First-principles data

Within Boltzmann equation in the hybrid HSE06, WHfO4 [I41/amd] (temperature: 300) is found to have a mean width of the phonons, as a share of their frequency, at 300 K by the Boltzmann equation in HSE06 of 2.11 % and a share of the lattice thermal conductivity that is tunnelling between modes at 300 K by the Boltzmann equation in HSE06 of 6.59 %.